First-principles data

reaction [CH3][N]1[SiH2]2[N]([CH3])[C]12[CH3]* → [CH3][N]1[SiH]2[N]([CH3])[C]12[CH3]* + H* on Ni/Si-terminated NiSi(010) (axes b < a < c) by harmonic transition-state theory on optB88-vdW//rev-vdW-DF2 (remark: the same calculation in rev-vdW-DF2 missed its lab check on barriers; a bond is so stretched that an adsorbate may be little more than its pieces) -> log10 of the forward rate constant in s⁻¹ (200 °C) 11.7, log10 of the forward rate constant in s⁻¹ (300 °C) 12.0, log10 of the forward rate constant in s⁻¹ (400 °C) 12.2
the reaction CoCl2* → CoCl* + Cl* on Al/Co-terminated CoAl(110) precovered with 3.3 CH3CH(CH2)CH3 per nm², 0.91 nm² cell by harmonic transition-state theory on optB88-vdW//rev-vdW-DF2 (remark: the same calculation in rev-vdW-DF2 missed its lab check on clean surfaces' barriers; the saddle has no imaginary mode on a rigid slab; the barrier may be too low, as DFT didn't follow the whole path) -> log10 of the forward rate constant in s⁻¹ (200 °C) 10.7, log10 of the forward rate constant in s⁻¹ (300 °C) 11.0, log10 of the forward rate constant in s⁻¹ (400 °C) 11.2, log10 of the backward rate constant in s⁻¹ (300 °C, per site at unit coverages) 2.0, log10 of the reaction probability per collision from the gas (300 °C, if the layer doesn't block it) 0.0